{"formula": "In6TeSe2S12", "sg": "I4/m", "xc": "PBEsol", "energy of mixing from In2TeS4 and In2SeS4 in the I4/m structure [meV/atom]": 2.689, "hole mass (harmonic mean over directions) [m_e]": 1.291}